{"formula": "orthorhombic Rb2PtC4N4", "sg": "Imma", "xc": "a learned potential, on slabs that it relaxed and DFT didn't", "mean surface energy of the equilibrium shape, from slabs that a learned potential relaxed and DFT didn't [J/m²]": 0.23, "share of the equilibrium shape on its main form of face, from slabs that a learned potential relaxed and DFT didn't [%]": 58, "flatness of the equilibrium shape, from slabs that a learned potential relaxed and DFT didn't": 1.64, "elongation of the equilibrium shape, from slabs that a learned potential relaxed and DFT didn't": 1.43, "sphericity of the equilibrium shape, from slabs that a learned potential relaxed and DFT didn't": 0.85}
{"formula": "orthorhombic Ge2Te2S", "sg": "Fdd2", "xc": "a learned potential, on slabs that it relaxed and DFT didn't", "mean surface energy of the equilibrium shape, from slabs that a learned potential relaxed and DFT didn't [J/m²]": 0.29, "share of the equilibrium shape on its main form of face, from slabs that a learned potential relaxed and DFT didn't [%]": 86, "flatness of the equilibrium shape, from slabs that a learned potential relaxed and DFT didn't": 1.35, "elongation of the equilibrium shape, from slabs that a learned potential relaxed and DFT didn't": 1.46, "sphericity of the equilibrium shape, from slabs that a learned potential relaxed and DFT didn't": 0.83}
{"formula": "Cr3B4", "sg": "Immm", "xc": "a learned potential, on slabs that it relaxed and DFT didn't", "mean surface energy of the equilibrium shape, from slabs that a learned potential relaxed and DFT didn't [J/m²]": 2.85, "share of the equilibrium shape on its main form of face, from slabs that a learned potential relaxed and DFT didn't [%]": 64, "flatness of the equilibrium shape, from slabs that a learned potential relaxed and DFT didn't": 1.038, "elongation of the equilibrium shape, from slabs that a learned potential relaxed and DFT didn't": 1.11, "sphericity of the equilibrium shape, from slabs that a learned potential relaxed and DFT didn't": 0.90}
{"formula": "rhombohedral AlS", "sg": "R3m", "xc": "a learned potential, on slabs that it relaxed and DFT didn't", "mean surface energy of the equilibrium shape, from slabs that a learned potential relaxed and DFT didn't [J/m²]": 0.28, "share of the equilibrium shape on its main form of face, from slabs that a learned potential relaxed and DFT didn't [%]": 79, "flatness of the equilibrium shape, from slabs that a learned potential relaxed and DFT didn't": 8.23, "elongation of the equilibrium shape, from slabs that a learned potential relaxed and DFT didn't": 1, "sphericity of the equilibrium shape, from slabs that a learned potential relaxed and DFT didn't": 0.50}
{"formula": "orthorhombic GaNaK2As2", "sg": "Ibam", "xc": "a learned potential, on slabs that it relaxed and DFT didn't", "mean surface energy of the equilibrium shape, from slabs that a learned potential relaxed and DFT didn't [J/m²]": 0.36, "share of the equilibrium shape on its main form of face, from slabs that a learned potential relaxed and DFT didn't [%]": 51, "flatness of the equilibrium shape, from slabs that a learned potential relaxed and DFT didn't": 1.793, "elongation of the equilibrium shape, from slabs that a learned potential relaxed and DFT didn't": 1.05, "sphericity of the equilibrium shape, from slabs that a learned potential relaxed and DFT didn't": 0.87}
{"formula": "monoclinic Cr3Te4", "sg": "C2/m", "xc": "a learned potential, on slabs that it relaxed and DFT didn't", "mean surface energy of the equilibrium shape, from slabs that a learned potential relaxed and DFT didn't [J/m²]": 0.52, "share of the equilibrium shape on its main form of face, from slabs that a learned potential relaxed and DFT didn't [%]": 34, "flatness of the equilibrium shape, from slabs that a learned potential relaxed and DFT didn't": 1.48, "elongation of the equilibrium shape, from slabs that a learned potential relaxed and DFT didn't": 1.25, "sphericity of the equilibrium shape, from slabs that a learned potential relaxed and DFT didn't": 0.85}
{"formula": "hexagonal PbHf2C", "sg": "P6_3/mmc", "xc": "a learned potential, on slabs that it relaxed and DFT didn't", "mean surface energy of the equilibrium shape, from slabs that a learned potential relaxed and DFT didn't [J/m²]": 1.93, "share of the equilibrium shape on its main form of face, from slabs that a learned potential relaxed and DFT didn't [%]": 36, "flatness of the equilibrium shape, from slabs that a learned potential relaxed and DFT didn't": 1.039, "elongation of the equilibrium shape, from slabs that a learned potential relaxed and DFT didn't": 1, "sphericity of the equilibrium shape, from slabs that a learned potential relaxed and DFT didn't": 0.94}
{"formula": "tetragonal Ga3CuAs2Te2", "sg": "P-4m2", "xc": "a learned potential, on slabs that it relaxed and DFT didn't", "mean surface energy of the equilibrium shape, from slabs that a learned potential relaxed and DFT didn't [J/m²]": 0.64, "share of the equilibrium shape on its main form of face, from slabs that a learned potential relaxed and DFT didn't [%]": 49, "flatness of the equilibrium shape, from slabs that a learned potential relaxed and DFT didn't": 1.501, "elongation of the equilibrium shape, from slabs that a learned potential relaxed and DFT didn't": 1, "sphericity of the equilibrium shape, from slabs that a learned potential relaxed and DFT didn't": 0.91}